Computed values

Compound & Space group & Theory & Formation energy [eV per atom] \\
\hline
Ag15Li5Po3 & #147 & r2SCAN & -0.30 \\